At the HSE06 level, Fe2CrCSn [P4/mmm, tetragonal] (remark: doubtful) shows a single-crystal elastic constant C44 of 37.41 GPa and a polycrystalline Poisson's ratio ν (Hill average) of 0.310.
At the PBEsol level, RbCoO6I [P312, trigonal] shows a magnetization M of 0.1 Bohr magnetons per atom.
At the PBEsol level, a sheet of TiS2 (+3% biaxial strain in its plane) (remark: without LO-TO splitting) shows an ω_max(Γ) of 360 cm⁻¹.
According to PET-OMat-S (machine-learned potential), MoCo2 [I41/amd] has a Voigt–Reuss–Hill shear modulus of 102.3 GPa, a modulus of elasticity (Hill average) of 266.2 GPa, a single-crystal elastic constant C11 of 312.2 GPa, a single-crystal elastic constant C12 of 180.0 GPa, a single-crystal elastic constant C13 of 175.9 GPa and a single-crystal elastic constant C33 of 316.5 GPa.
At the OFR2 level, NaCl-type NpP shows a V/N of 22 A^3/atom.
According to HSE06, Al4NP2As [P3m1, trigonal] (lattice parameters set to Ga4NP2As values) has a calculated smallest direct gap of 0.471 eV.
At the r2SCAN level, Pt2Ni3 [I4/mmm, tetragonal] shows a shear sound speed (polycrystalline) of 2.518 km/s and a θD from elastic constants of 360.4 K.
According to r2SCAN, Nb2V2Cr6CoNi [P2/m, monoclinic] has a V/N of 13 A^3/atom.